Computed values

crystal  case  functional  remark  reaction Gibbs energy ΔrG at 25 °C [kJ/mol]
the aqueous reaction H2O + GeF(SiH3)3 → GeF(OH)(SiH3)2 + SiH4  undissociated molecules at 1 mol/L in pure water, no explicit solvent  PBE0-D3(BJ)/SMD//B3LYP-D4  checked against only a few measurements  -9.4